Calculated properties

PBE+D3(BJ) gives ordered Sc$_2$Se$_{1.5}$Te$_{1.5}$ (space group #6) a mean first-shell distance ⟨R⟩ for the Sc site of 2.845 angstrom.

GGA-PBE gives ScAlO$_3$ (space group #146) (remark: doubtful: the result may have an error that comes from the set-up or the analysis) a mean first-shell distance ⟨R⟩ for the Sc site of 2.089 angstrom.

PBE+D3(BJ) predicts that BiSc$_3$SeTe$_5$ (space group #8) has a mean first-shell distance ⟨R⟩ for the Sc site of 2.819 angstrom.

GGA-PBEsol gives Sc4GeO8 (space group C2/m) a mean first-shell distance ⟨R⟩ for the Sc site of 2.088 angstrom.

r²SCAN gives a 2D form of ScTeCl (in the unit cell of GaTeCl) (remark: doubtful) a mean first-shell distance ⟨R⟩ for the Sc site of 2.269 angstrom.

GGA-PBEsol predicts that ordered ScAl$_{0.5}$Ga$_{0.5}$O$_3$ (space group #8) has a mean first-shell distance ⟨R⟩ for the Sc site of 2.063 angstrom.

GGA-PBE predicts that ScBP$_2$ (space group #12) has a mean first-shell distance ⟨R⟩ for the Sc site of 2.625 angstrom.

GGA-PBE gives Sc$_3$AlO$_6$ (space group #8) a mean first-shell distance ⟨R⟩ for the Sc site of 2.101 angstrom.

PBE+D3(BJ) gives ScVAs$_2$I$_2$ (space group #8) a mean first-shell distance ⟨R⟩ for the Sc site of 2.655 angstrom.